transition-state theory on r2SCAN+rVV10 predicts that the reaction [C5H7O2]* + Zr(NMe2)4 → NMe2* + [C5H7O2]Zr(NMe2)3* (Zr(NMe2)4 = tetrakis(dimethylamido)zirconium) at a full inhibitor layer of acetylacetone (enol) (bound by Hacac → C5H7O2* + ½ H2; 3.4 per nm²) on bare TiN(100) (1.78 nm² cell, gas at 10 Pa) (remark: not checked against measurements; from a constrained structure, not a true saddle; its electronic state is in doubt; the final products' energy is unknown; with estimated vibrations) has a log10 of the net rate per site in s⁻¹, ignoring competing reactions (150 °C) of -45.2, a log10 of the net rate per site in s⁻¹, ignoring competing reactions (250 °C) of -38.1 and a log10 of the net rate per site in s⁻¹, ignoring competing reactions (350 °C) of -33.2. transition-state theory on rev-vdW-DF2//r2SCAN+rVV10 gives the reaction Ru(EtCp)(dmpd) → C14H19Ru* + H* (by C-H scission; Ru(EtCp)(dmpd) = (2,4-dimethylpentadienyl)(ethylcyclopentadienyl)ruthenium) at a full inhibitor layer of butanal (bound by butanal → C4H7O* + ½ H2; 3.8 per nm²) on Ru (0001), bare (1.57 nm² supercell, gas pressure 10 Pa) (remark: not checked against measurements; assumes that the H is carried off; with estimated vibrations) a log10 of the net rate per site in s⁻¹, ignoring competing reactions (150 °C) of -9.1, a log10 of the net rate per site in s⁻¹, ignoring competing reactions (250 °C) of -7.6 and a log10 of the net rate per site in s⁻¹, ignoring competing reactions (350 °C) of -6.5. transition-state theory on rev-vdW-DF2//r2SCAN+rVV10 gives the reaction C4H12NSi* + H2 → C4H13NSi + H* at a full inhibitor layer of bis(dimethylamino)dimethylsilane (bound by SiMe2(NMe2)2 + H* → SiC4H12N* + C2H7N; 2.0 per nm²) on β-Si3N4(0001) with 6.0 OH and 6.0 NH per nm² (1.50 nm² cell, gas at 10 Pa) (remark: r2SCAN+rVV10 missed its lab check on layers' densities and losses; the slab has a lower form) a log10 of the net rate per site in s⁻¹, ignoring competing reactions (150 °C) of -27.4, a log10 of the net rate per site in s⁻¹, ignoring competing reactions (250 °C) of -21.6, a log10 of the net rate per site in s⁻¹, ignoring competing reactions (350 °C) of -17.7 and a log10 of the net rate per site in s⁻¹, ignoring competing reactions (450 °C) of -14.8. transition-state theory on HSE06-D3(BJ)//r2SCAN+rVV10 predicts that the reaction O-H* + Ru(chd)(CO)3 → O-Ru(CO)3(chd·H)* (Ru(chd)(CO)3 = tricarbonyl(1,3-cyclohexadiene)ruthenium) at a full inhibitor layer of (dimethylamino)trimethylsilane (bound by SiMe3(NMe2) + H* → SiC3H9* + C2H7N; 2.8 per nm²), less one molecule per cell, on a-SiO₂ slab with 4.1 surface OH per nm² (1.45 nm² supercell, gas pressure 10 Pa) (remark: not checked against measurements; one patch of a glass that a learned potential made; the product can fall back, so it assumes a further step that takes 1 s; the slab has a lower form; with estimated vibrations) has a log10 of the net rate per site in s⁻¹, ignoring competing reactions (150 °C) of -18.0, a log10 of the net rate per site in s⁻¹, ignoring competing reactions (250 °C) of -17.3 and a log10 of the net rate per site in s⁻¹, ignoring competing reactions (350 °C) of -17.0. transition-state theory on r2SCAN+rVV10 predicts that the reaction Ru(tmm)(CO)3 → C7H5O3Ru* + H* (by C-H scission; Ru(tmm)(CO)3 = tricarbonyl(trimethylenemethane)ruthenium) at a full inhibitor layer of ethanol (bound by EtOH → C2H5O* + ½ H2; 5.9 per nm²), less one molecule per cell, on Mo (110), bare (1.54 nm² supercell, gas pressure 10 Pa) (remark: not checked against measurements; a lower path may exist; assumes that the H is carried off; from a constrained structure, not a true saddle; the inhibitors move aside, over an unknown barrier; the reference layer relaxed to a lower form; the top may be a constrained point on the way into the layer; with estimated vibrations) has a log10 of the net rate per site in s⁻¹, ignoring competing reactions (150 °C) of -6.8, a log10 of the net rate per site in s⁻¹, ignoring competing reactions (250 °C) of -5.8 and a log10 of the net rate per site in s⁻¹, ignoring competing reactions (350 °C) of -5.1. transition-state theory on HSE06-D3(BJ)//r2SCAN+rVV10 gives the reaction O-H* + Zr(NMe2)4 → O-Zr(NMe2)3* + HNMe2 (Zr(NMe2)4 = tetrakis(dimethylamido)zirconium) on amorphous HfO2 with 6.7 OH per nm² (1.19 nm² cell, gas at 10 Pa) (remark: r2SCAN+rVV10 missed its lab check on sticking probabilities; an upper limit; no saddle was found; one patch of a glass that a learned potential made; with estimated vibrations) a log10 of the net rate per site in s⁻¹, ignoring competing reactions (150 °C) of 4.2, a log10 of the net rate per site in s⁻¹, ignoring competing reactions (250 °C) of 4.1, a log10 of the net rate per site in s⁻¹, ignoring competing reactions (350 °C) of 4.1 and a log10 of the net rate per site in s⁻¹, ignoring competing reactions (450 °C) of 4.1. transition-state theory on r2SCAN+rVV10 gives the reaction [C4H9O3P]H* + Ru(EtCp)2 → [C4H9O3P]Ru(EtCp)* + EtCpH (Ru(EtCp)2 = bis(ethylcyclopentadienyl)ruthenium) at a full inhibitor layer of butylphosphonic acid (bound by BuPO3H2 + H* → PC4H10O3* + H2; 5.1 per nm²), less one molecule per cell, on Si(100)-(2×1), with one H on each dimer atom (1.18 nm² cell, gas at 10 Pa) (remark: not checked against measurements; a higher saddle may lie on the way; with estimated vibrations) a log10 of the net rate per site in s⁻¹, ignoring competing reactions (150 °C) of -42.9, a log10 of the net rate per site in s⁻¹, ignoring competing reactions (250 °C) of -35.3 and a log10 of the net rate per site in s⁻¹, ignoring competing reactions (350 °C) of -30.1. transition-state theory on ωB97M-V//r2SCAN+rVV10 gives the reaction [C5H7O2]* + AlMe2(OiPr) → Me* + [C5H7O2]AlMe(OiPr)* (AlMe2(OiPr) = isopropoxodimethylaluminium) at a full inhibitor layer of acetylacetone (enol) (bound by Hacac + OH* → C5H7O2* + H2O; 3.6 per nm²), less one molecule per cell, on a-Al₂O₃ slab with 7.2 surface OH per nm² (1.11 nm² supercell, gas pressure 10 Pa) (remark: not checked against measurements; a higher saddle may lie on the way; one patch of a glass that a learned potential made; the product can fall back, so it assumes a further step that takes 1 s; the slab has a lower form; with estimated vibrations) a log10 of the net rate per site in s⁻¹, ignoring competing reactions (150 °C) of -7.3, a log10 of the net rate per site in s⁻¹, ignoring competing reactions (250 °C) of -8.5 and a log10 of the net rate per site in s⁻¹, ignoring competing reactions (350 °C) of -9.7. transition-state theory on optB88-vdW//r2SCAN+rVV10 predicts that the reaction C2H3O2* + H2 → AcOH + H* at a full inhibitor layer of acetic acid (bound by AcOH → C2H3O2* + ½ H2; 6.7 per nm²) on Cu (111), bare (1.48 nm² supercell, gas pressure 10 Pa) (remark: r2SCAN+rVV10 missed its lab check on layers' densities and losses; a higher saddle may lie on the way; other bonds change too) has a log10 of the net rate per site in s⁻¹, ignoring competing reactions (150 °C) of -7.1, a log10 of the net rate per site in s⁻¹, ignoring competing reactions (250 °C) of -5.2, a log10 of the net rate per site in s⁻¹, ignoring competing reactions (350 °C) of -4.0 and a log10 of the net rate per site in s⁻¹, ignoring competing reactions (450 °C) of -3.1. transition-state theory on ωB97M-V//r2SCAN+rVV10 gives the reaction [C4H9S]* + Ru(tmm)(CO)3 → [C4H9S]Ru(tmm)(CO)2* + CO (Ru(tmm)(CO)3 = tricarbonyl(trimethylenemethane)ruthenium) at a full inhibitor layer of butanethiol (bound by BuSH + OH* → C4H9S* + H2O; 3.0 per nm²), less one molecule per cell, on m-ZrO₂(1̄11) hydroxylated with 4.5 bridging OH nm⁻² (1.33 nm² supercell, gas pressure 10 Pa) (remark: not checked against measurements; an unconfirmed saddle; with estimated vibrations) a log10 of the net rate per site in s⁻¹, ignoring competing reactions (150 °C) of -8.4, a log10 of the net rate per site in s⁻¹, ignoring competing reactions (250 °C) of -7.0 and a log10 of the net rate per site in s⁻¹, ignoring competing reactions (350 °C) of -6.0. transition-state theory on optB88-vdW//r2SCAN+rVV10 predicts that the reaction Hf(MeCp)2Me(OMe) → C14H19HfO* + H* (by C-H scission; Hf(MeCp)2Me(OMe) = methoxo(methyl)bis(methylcyclopentadienyl)hafnium) at a full inhibitor layer of pyridine (bound by pyridine → C5H4N* + ½ H2; 4.7 per nm²), less one molecule per cell, on bare W(110) (1.48 nm² cell, gas at 10 Pa) (remark: not checked against measurements; a product has no bond to the surface, and might desorb; assumes that the H is carried off; the reference layer relaxed to a lower form; with estimated vibrations) has a log10 of the net rate per site in s⁻¹, ignoring competing reactions (150 °C) of -9.7, a log10 of the net rate per site in s⁻¹, ignoring competing reactions (250 °C) of -8.7 and a log10 of the net rate per site in s⁻¹, ignoring competing reactions (350 °C) of -7.9.